DFT results

PBEsol on HSE06 geometries predicts that Zn substituting for Al adjacent to Ca substituting for Al in aluminum nitride (AlN) (charge 0, spin 1, about C1 symmetry, nucleus: Al with 4 N at 1.86 to 1.89 Å, 3.99 Å from the atom with the most spin) has a quadrupole coupling eQVzz/h of ²⁷Al of -3.36 MHz and a net spin on the atom (in its Voronoi cell) of 0.002 electrons.